First-principles data

When ScPt2Si [Cmcm] (r2SCAN structure, axes a < c < b) is calculated with r²SCAN + SOC, the product ρλ of resistivity and mean free path (constant mean free path, along a) is 13.1 ×10⁻¹⁶ Ω m², the product ρλ of resistivity and mean free path (constant mean free path, along b) is 35.7 ×10⁻¹⁶ Ω m², the product ρλ of resistivity and mean free path (constant mean free path, along c) is 38.5 ×10⁻¹⁶ Ω m² and the product ρλ of resistivity and mean free path (constant mean free path, from the conductivity's mean over directions) is 23.0 ×10⁻¹⁶ Ω m².
We ran r²SCAN + SOC on CaRh2P2 (calcium rhodium phosphide) [I4/mmm] (r2SCAN structure) and found that its product ρλ of resistivity and mean free path (constant mean free path, along a) is 30.5 ×10⁻¹⁶ Ω m², its product ρλ of resistivity and mean free path (constant mean free path, along c) is 12.7 ×10⁻¹⁶ Ω m² and its product ρλ of resistivity and mean free path (constant mean free path, from the conductivity's mean over directions) is 20.8 ×10⁻¹⁶ Ω m².
When ScGe2 (scandium germanide) [Cmcm] is calculated with DFT-r2SCAN (remark: not checked against measurements), the product ρλ of resistivity and mean free path (constant mean free path, along a) is 12.9 ×10⁻¹⁶ Ω m², the product ρλ of resistivity and mean free path (constant mean free path, along b) is 19.4 ×10⁻¹⁶ Ω m², the product ρλ of resistivity and mean free path (constant mean free path, along c) is 9.56 ×10⁻¹⁶ Ω m² and the product ρλ of resistivity and mean free path (constant mean free path, averaged over directions) is 12.9 ×10⁻¹⁶ Ω m².
We ran DFT-r2SCAN on intermetallic LiAu3Sn4 [P6_3mc] (r2SCAN structure) and found that its product ρλ of resistivity and mean free path (constant mean free path, along a) is 16.5 ×10⁻¹⁶ Ω m², its product ρλ of resistivity and mean free path (constant mean free path, along c) is 35.7 ×10⁻¹⁶ Ω m² and its product ρλ of resistivity and mean free path (constant mean free path, from the conductivity's mean over directions) is 20.1 ×10⁻¹⁶ Ω m².
When SrAg2Si2 (strontium silver silicide) [I4/mmm] (r2SCAN structure) is calculated with DFT-PBEsol, the product ρλ of resistivity and mean free path (constant mean free path, along a) is 17.5 ×10⁻¹⁶ Ω m², the product ρλ of resistivity and mean free path (constant mean free path, along c) is 12.5 ×10⁻¹⁶ Ω m² and the product ρλ of resistivity and mean free path (constant mean free path, from the conductivity's mean over directions) is 15.4 ×10⁻¹⁶ Ω m².
We ran DFT-r2SCAN on Heusler Ni2HfSn (r2SCAN structure) and found that its product ρλ of resistivity and mean free path (constant mean free path) is 13.6 ×10⁻¹⁶ Ω m².
When Cu3Au-type PdCu3 (r2SCAN structure) is calculated with DFT-r2SCAN, the product ρλ of resistivity and mean free path (constant mean free path) is 8.09 ×10⁻¹⁶ Ω m².
We ran LAK on half-Heusler MgCuBi (r2SCAN structure) and found that its product ρλ of resistivity and mean free path (constant mean free path) is 33.0 ×10⁻¹⁶ Ω m².
We ran LAK on LaSn [Cmcm] (r2SCAN structure, axes c < a < b) and found that its product ρλ of resistivity and mean free path (constant mean free path, along a) is 89.2 ×10⁻¹⁶ Ω m², its product ρλ of resistivity and mean free path (constant mean free path, along b) is 39.0 ×10⁻¹⁶ Ω m², its product ρλ of resistivity and mean free path (constant mean free path, along c) is 11.0 ×10⁻¹⁶ Ω m² and its product ρλ of resistivity and mean free path (constant mean free path, from the conductivity's mean over directions) is 23.5 ×10⁻¹⁶ Ω m².
We ran r²SCAN + SOC on intermetallic CaHgSn [P6_3mc] (r2SCAN structure) and found that its product ρλ of resistivity and mean free path (constant mean free path, along a) is 95.2 ×10⁻¹⁶ Ω m², its product ρλ of resistivity and mean free path (constant mean free path, along c) is 193 ×10⁻¹⁶ Ω m² and its product ρλ of resistivity and mean free path (constant mean free path, from the conductivity's mean over directions) is 115 ×10⁻¹⁶ Ω m².
We ran LAK on BaRu2P2 (barium ruthenium phosphide) [I4/mmm] (r2SCAN structure) and found that its product ρλ of resistivity and mean free path (constant mean free path, along a) is 19.6 ×10⁻¹⁶ Ω m², its product ρλ of resistivity and mean free path (constant mean free path, along c) is 40.2 ×10⁻¹⁶ Ω m² and its product ρλ of resistivity and mean free path (constant mean free path, from the conductivity's mean over directions) is 23.6 ×10⁻¹⁶ Ω m².
When TiRe [Pm-3m] is calculated with LAK (remark: not checked against measurements), the product ρλ of resistivity and mean free path (constant mean free path) is 6.20 ×10⁻¹⁶ Ω m².
When CaPd2As2 (calcium palladium arsenide) [I4/mmm] (r2SCAN structure) is calculated with DFT-HSE06, the product ρλ of resistivity and mean free path (constant mean free path, along a) is 17.3 ×10⁻¹⁶ Ω m², the product ρλ of resistivity and mean free path (constant mean free path, along c) is 11.0 ×10⁻¹⁶ Ω m² and the product ρλ of resistivity and mean free path (constant mean free path, from the conductivity's mean over directions) is 14.5 ×10⁻¹⁶ Ω m².
We ran DFT-r2SCAN on Ta3Ge (tantalum germanide) [I-4] (r2SCAN structure) and found that its product ρλ of resistivity and mean free path (constant mean free path, along a) is 30.4 ×10⁻¹⁶ Ω m², its product ρλ of resistivity and mean free path (constant mean free path, along c) is 41.9 ×10⁻¹⁶ Ω m² and its product ρλ of resistivity and mean free path (constant mean free path, from the conductivity's mean over directions) is 33.5 ×10⁻¹⁶ Ω m².
When Mg3Ir [P63cm] (r2SCAN structure) is calculated with DFT-HSE06, the product ρλ of resistivity and mean free path (constant mean free path, along a) is 16.8 ×10⁻¹⁶ Ω m², the product ρλ of resistivity and mean free path (constant mean free path, along c) is 15.6 ×10⁻¹⁶ Ω m² and the product ρλ of resistivity and mean free path (constant mean free path, from the conductivity's mean over directions) is 16.4 ×10⁻¹⁶ Ω m².
We ran r²SCAN + SOC on TiPt8 [I4/mmm] (r2SCAN structure) and found that its product ρλ of resistivity and mean free path (constant mean free path, along a) is 9.47 ×10⁻¹⁶ Ω m², its product ρλ of resistivity and mean free path (constant mean free path, along c) is 8.02 ×10⁻¹⁶ Ω m² and its product ρλ of resistivity and mean free path (constant mean free path, from the conductivity's mean over directions) is 8.93 ×10⁻¹⁶ Ω m².
When intermetallic Ni2Ga3 [P-3m1] is calculated with RPBE (remark: not checked against measurements), the product ρλ of resistivity and mean free path (constant mean free path, along a) is 12.0 ×10⁻¹⁶ Ω m², the product ρλ of resistivity and mean free path (constant mean free path, along c) is 19.2 ×10⁻¹⁶ Ω m² and the product ρλ of resistivity and mean free path (constant mean free path, averaged over directions) is 13.7 ×10⁻¹⁶ Ω m².
When YRh3Si2 (yttrium rhodium silicide) [Imma] (r2SCAN structure, axes c < a < b) is calculated with r²SCAN + SOC, the product ρλ of resistivity and mean free path (constant mean free path, along a) is 21.2 ×10⁻¹⁶ Ω m², the product ρλ of resistivity and mean free path (constant mean free path, along b) is 60.5 ×10⁻¹⁶ Ω m², the product ρλ of resistivity and mean free path (constant mean free path, along c) is 61.6 ×10⁻¹⁶ Ω m² and the product ρλ of resistivity and mean free path (constant mean free path, from the conductivity's mean over directions) is 37.5 ×10⁻¹⁶ Ω m².
We ran DFT-PBEsol on CsCl-type HfRu (r2SCAN structure) and found that its product ρλ of resistivity and mean free path (constant mean free path) is 21.7 ×10⁻¹⁶ Ω m².
We ran DFT-HSE06 on Chevrel-type CdMo6S8 (r2SCAN structure) and found that its product ρλ of resistivity and mean free path (constant mean free path, along a) is 34.0 ×10⁻¹⁶ Ω m², its product ρλ of resistivity and mean free path (constant mean free path, along c) is 31.2 ×10⁻¹⁶ Ω m² and its product ρλ of resistivity and mean free path (constant mean free path, from the conductivity's mean over directions) is 33.0 ×10⁻¹⁶ Ω m².
We ran DFT-PBEsol on rock-salt TiC [Fm-3m] (r2SCAN structure) and found that its product ρλ of resistivity and mean free path (constant mean free path) is 23.5 ×10⁻¹⁶ Ω m².
When cubic Laves phase ZrW2 (r2SCAN structure) is calculated with LAK, the product ρλ of resistivity and mean free path (constant mean free path) is 17.4 ×10⁻¹⁶ Ω m².
When L12 YTl3 (r2SCAN structure) is calculated with r²SCAN + SOC, the product ρλ of resistivity and mean free path (constant mean free path) is 13.1 ×10⁻¹⁶ Ω m².
When Ni2Ta9S6 (nickel tantalum sulfide) [P-62m] (r2SCAN structure) is calculated with DFT-HSE06, the product ρλ of resistivity and mean free path (constant mean free path, along a) is 142 ×10⁻¹⁶ Ω m², the product ρλ of resistivity and mean free path (constant mean free path, along c) is 23.1 ×10⁻¹⁶ Ω m² and the product ρλ of resistivity and mean free path (constant mean free path, from the conductivity's mean over directions) is 52.3 ×10⁻¹⁶ Ω m².
When K4P3 (potassium phosphide) [Cmcm] (r2SCAN structure, axes a < b < c) is calculated with LAK (remark: without dispersion, so weakly bound layers or chains may lie too far apart), the product ρλ of resistivity and mean free path (constant mean free path, along a) is 29.2 ×10⁻¹⁶ Ω m², the product ρλ of resistivity and mean free path (constant mean free path, along b) is 1040 ×10⁻¹⁶ Ω m², the product ρλ of resistivity and mean free path (constant mean free path, along c) is 222 ×10⁻¹⁶ Ω m² and the product ρλ of resistivity and mean free path (constant mean free path, from the conductivity's mean over directions) is 75.6 ×10⁻¹⁶ Ω m².
When B11 TiCu (r2SCAN structure) is calculated with DFT-HSE06, the product ρλ of resistivity and mean free path (constant mean free path, along a) is 10.4 ×10⁻¹⁶ Ω m², the product ρλ of resistivity and mean free path (constant mean free path, along c) is 21.3 ×10⁻¹⁶ Ω m² and the product ρλ of resistivity and mean free path (constant mean free path, from the conductivity's mean over directions) is 12.5 ×10⁻¹⁶ Ω m².
We ran DFT-r2SCAN on Mg3Ni2Ga [Fd-3m] (r2SCAN structure) and found that its product ρλ of resistivity and mean free path (constant mean free path) is 15.0 ×10⁻¹⁶ Ω m².
When LaRu2Al2B [P4/mmm] (r2SCAN structure) is calculated with DFT-PBEsol, the product ρλ of resistivity and mean free path (constant mean free path, along a) is 27.7 ×10⁻¹⁶ Ω m², the product ρλ of resistivity and mean free path (constant mean free path, along c) is 18.9 ×10⁻¹⁶ Ω m² and the product ρλ of resistivity and mean free path (constant mean free path, from the conductivity's mean over directions) is 24.0 ×10⁻¹⁶ Ω m².
When Ni3Ti-type ZrPd3 (r2SCAN structure) is calculated with LAK, the product ρλ of resistivity and mean free path (constant mean free path, along a) is 39.1 ×10⁻¹⁶ Ω m², the product ρλ of resistivity and mean free path (constant mean free path, along c) is 23.7 ×10⁻¹⁶ Ω m² and the product ρλ of resistivity and mean free path (constant mean free path, from the conductivity's mean over directions) is 32.1 ×10⁻¹⁶ Ω m².
When θ-CuAl2 [I4/mcm] is calculated with DFT-HSE06 (remark: not checked against measurements), the product ρλ of resistivity and mean free path (constant mean free path, along a) is 8.29 ×10⁻¹⁶ Ω m², the product ρλ of resistivity and mean free path (constant mean free path, along c) is 6.74 ×10⁻¹⁶ Ω m² and the product ρλ of resistivity and mean free path (constant mean free path, averaged over directions) is 7.70 ×10⁻¹⁶ Ω m².
When Zr7P4 [C2/m] (r2SCAN structure, axes b < c < a) is calculated with DFT-PBEsol, the product ρλ of resistivity and mean free path (constant mean free path, from the conductivity's mean over directions) is 28.6 ×10⁻¹⁶ Ω m².
When Sc3Ni2Si3 (scandium nickel silicide) [Cmcm] (r2SCAN structure, axes a < b < c) is calculated with DFT-r2SCAN, the product ρλ of resistivity and mean free path (constant mean free path, along a) is 23.1 ×10⁻¹⁶ Ω m², the product ρλ of resistivity and mean free path (constant mean free path, along b) is 24.3 ×10⁻¹⁶ Ω m², the product ρλ of resistivity and mean free path (constant mean free path, along c) is 42.0 ×10⁻¹⁶ Ω m² and the product ρλ of resistivity and mean free path (constant mean free path, from the conductivity's mean over directions) is 27.7 ×10⁻¹⁶ Ω m².